- Cu2SiS3 (space group Cmc21), +2.25% biaxial strain in the (010) plane: r²SCAN (remark: without LO-TO splitting) maximum zone-center phonon frequency (no LO-TO splitting) 537 1/cm
- Hg6SSeTe4 (space group P3m1): r²SCAN frequency of the lowest Γ-point optical mode (negative values denote imaginary frequencies) 14.38 1/cm